r2SCAN predicts that Au5BO4 [#1] has a volume of 14.6 Å3/atom.
r2SCAN gives Fe5ZnN2 [#65] a volume of 10.5 Å3/atom.
r2SCAN gives Ti5MoC2N4 [#160] a volume of 9.7 Å3/atom.
r²SCAN+rVV10 predicts that ZrSn2O6 [#60] has a volume of 12.2 Å3/atom.